Computed values

Q: What does LAK on r2SCAN geometries give for an In atom (neighbours O at 2.14, 2.18, 2.19, 2.23, 2.24 and 2.35 Å; nearest metal Ga at 2.96 Å; 4.55 Å from the defect) at interstitial H (charge 0; as H on metal; nearest metals Zn at 1.8 Å, Zn at 1.9 Å, In at 2.5 Å, Ga at 2.8 Å and Zn at 3.4 Å) in amorphous InGaZnO₄ quenched at 3 K/ps (remark: a learned potential made the glass; the structure isn't a minimum in HSE06; the isotropic part lacks core polarization; this form is never the stable one in HSE06)?
A: The a_iso(¹¹⁵In) is -34.4 MHz, the smallest-magnitude principal value of the ¹¹⁵In hyperfine tensor is -32.5 MHz, the ¹¹⁵In hyperfine interaction along the principal axis of second-strongest coupling is -35.1 MHz and the strongest principal hyperfine coupling to the indium-115 nucleus is -35.7 MHz.